Computed values

1. N4O8Rb3Ti8 (P21/m, No. 11): r2SCAN elongation of the Wulff polyhedron 1.42, equilibrium crystal shape (ECS) flatness 4.49, area fraction of the dominant facet family in the Wulff shape 73 %, average surface energy of the equilibrium crystal shape 0.49 J/m², formation energy of a 5 nm nanoparticle -2.420 eV/atom, sphericity of the equilibrium crystal shape 0.57